DFT results

With r2SCAN+rVV10, we obtain for the etch step *Ga + *NH2 + HF(g) → *Ga-F + NH3(g) (HF turning NH2 into NH3) on NH₂/H-terminated GaN(101̄0) (one NH₂ per surface Ga, one H per surface N) (0.99 nm² slab model) a computed gap of the thin slab with its surface states (before the step) of 2.56 eV and a computed gap of the thin slab with its surface states (after the step, with any gaseous product gone) of 2.56 eV.
Calculations on a Si atom (bonded to 1 H at 1.59 Å and 3 Si at 2.33 to 2.34 Å; bonded to the added H; 7.0 Å into the Si from the Si/SiO2 interface at the channel's upper face) at interstitial H (charge +1; 7.8 Å into the Si from the Si/SiO2 interface at the channel's lower face) in a stack of film of HfO₂ on SiO₂-covered Si(001) with HSE06 ΔSCF (remark: atoms' shifts narrowly missed their lab check; one small model of the interface; the frozen core made Si's shifts 12% too large in test molecules) yield a core-level Si 2p binding-energy shift (relative to the mean line inside the Si without the defect) of 1.06 eV.